Simulation summary

With HISS, we obtain for a sulfur-for-carbon substitution paired with nitrogen in an interstitial position in 4H-SiC (at the h site of C, total magnetic moment 1 μ_B for q = 0 and 0 μ_B for q = -1, metastable configuration for q = -1) (remark: one charge is never the lowest (negative U); such values missed their lab check) a lattice relaxation energy in charge state 0, starting from the relaxed structure of charge state -1 of 0.54 eV, a mean number of phonons emitted (Huang–Rhys factor) on relaxing in charge state 0 from the charge -1 geometry of 8.9, an effective vibrational quantum ħΩ at charge 0 along the generalized coordinate Q between charge states 0 and -1 of 55 meV, a lattice relaxation energy in charge state -1, starting from the relaxed structure of charge state 0 of 0.29 eV, a mean number of phonons emitted (Huang–Rhys factor) on relaxing in charge state -1 from the charge 0 geometry of 4.7 and an effective vibrational quantum ħΩ at charge -1 along the generalized coordinate Q between charge states 0 and -1 of 52 meV.

With DD-r²SCAN, we obtain for a magnesium-for-hafnium substitution paired with hydrogen in an interstitial position in monoclinic HfO$_2$ (P2$_1$/c, monoclinic) (N↑ − N↓ equivalent to 1 μB at q = 0 and 0 μB at q = -1) (remark: one charge is never the lowest (negative U); from an extrapolated curve; such values missed their lab check) a lattice relaxation energy in charge state 0, starting from the relaxed structure of charge state -1 of 1.28 eV and a mean number of phonons emitted (Huang–Rhys factor) on relaxing in charge state 0 from the charge -1 geometry of 39.

With DD-r²SCAN, we obtain for Os on In's site in bixbyite In2O3 (Ia-3) (on the In site with 6 O neighbours at a mean 2.19 Å, net spin 2 μB at charge +3 and 3 μB at charge +2, in a metastable form at charge +2) (remark: such values missed their lab check) a lattice relaxation energy in charge state +3, starting from the relaxed structure of charge state +2 of 1.03 eV, a mean number of phonons emitted (Huang–Rhys factor) on relaxing in charge state +3 from the charge +2 geometry of 27, an effective vibrational quantum ħΩ at charge +3 along the generalized coordinate Q between charge states +3 and +2 of 34 meV, a lattice relaxation energy in charge state +2, starting from the relaxed structure of charge state +3 of 1.19 eV, a mean number of phonons emitted (Huang–Rhys factor) on relaxing in charge state +2 from the charge +3 geometry of 31 and an effective vibrational quantum ħΩ at charge +2 along the generalized coordinate Q between charge states +3 and +2 of 35 meV.

Calculations on an yttrium-for-zirconium substitution paired with an oxygen vacancy in HfZrO$_4$ (Pc, monoclinic) (O site, 1 Hf + 2 Zr neighbours at a mean 2.11 Å, net moment 0 μB at charge -1 and 1 μB at charge -2, metastable form at charge -1) with DD-r²SCAN (remark: one charge is never the lowest (negative U); the pair isn't bound at some charges; such values missed their lab check) yield a lattice relaxation energy in charge state -1, starting from the relaxed structure of charge state -2 of 0.94 eV, a mean number of phonons emitted (Huang–Rhys factor) on relaxing in charge state -1 from the charge -2 geometry of 24, an effective vibrational quantum ħΩ at charge -1 along the generalized coordinate Q between charge states -1 and -2 of 31 meV, a lattice relaxation energy in charge state -2, starting from the relaxed structure of charge state -1 of 0.79 eV, a mean number of phonons emitted (Huang–Rhys factor) on relaxing in charge state -2 from the charge -1 geometry of 20 and an effective vibrational quantum ħΩ at charge -2 along the generalized coordinate Q between charge states -1 and -2 of 30 meV.

With DD-r²SCAN, we obtain for a platinum-for-zirconium substitution in baddeleyite (ZrO$_2$) (net spin moment: 1 μB for charge -1, 0 μB for charge -2, metastable defect configuration for charge -1) (remark: one charge is never the lowest (negative U); such values missed their lab check) a lattice relaxation energy in charge state -1, starting from the relaxed structure of charge state -2 of 1.04 eV, a mean number of phonons emitted (Huang–Rhys factor) on relaxing in charge state -1 from the charge -2 geometry of 32, an effective vibrational quantum ħΩ at charge -1 along the generalized coordinate Q between charge states -1 and -2 of 27 meV, a lattice relaxation energy in charge state -2, starting from the relaxed structure of charge state -1 of 1.09 eV, a mean number of phonons emitted (Huang–Rhys factor) on relaxing in charge state -2 from the charge -1 geometry of 32 and an effective vibrational quantum ħΩ at charge -2 along the generalized coordinate Q between charge states -1 and -2 of 28 meV.

With HISS, we obtain for a sulfur-for-oxygen substitution paired with lithium in an interstitial position in α-quartz SiO$_2$ (P3$_2$21, trigonal) (N↑ − N↓ equivalent to 0 μB at q = +1 and 1 μB at q = 0) (remark: one charge is never the lowest (negative U); the pair isn't bound at some charges; such values missed their lab check) a lattice relaxation energy in charge state +1, starting from the relaxed structure of charge state 0 of 5.00 eV.

With HSE06, we obtain for an oxygen-for-nitrogen substitution paired with hydrogen in an interstitial position in wurtzite GaN (P6$_3$mc, hexagonal) (net spin moment: 0 μB for charge +2, 1 μB for charge +1, metastable defect configuration for charge +2) (remark: one charge is never the lowest (negative U); the pair isn't bound at some charges; from an extrapolated curve; such values missed their lab check) a lattice relaxation energy in charge state +1, starting from the relaxed structure of charge state +2 of 0.85 eV and a mean number of phonons emitted (Huang–Rhys factor) on relaxing in charge state +1 from the charge +2 geometry of 30.

Calculations on Ta on Al's site in α-Al2O3 (R-3c) (net spin 0 μB at charge +2 and 1 μB at charge +1) with DD-r²SCAN (remark: such values missed their lab check) yield a lattice relaxation energy in charge state +2, starting from the relaxed structure of charge state +1 of 1.29 eV, a mean number of phonons emitted (Huang–Rhys factor) on relaxing in charge state +2 from the charge +1 geometry of 16, an effective vibrational quantum ħΩ at charge +2 along the generalized coordinate Q between charge states +2 and +1 of 73 meV, a lattice relaxation energy in charge state +1, starting from the relaxed structure of charge state +2 of 1.31 eV, a mean number of phonons emitted (Huang–Rhys factor) on relaxing in charge state +1 from the charge +2 geometry of 16 and an effective vibrational quantum ħΩ at charge +1 along the generalized coordinate Q between charge states +2 and +1 of 72 meV.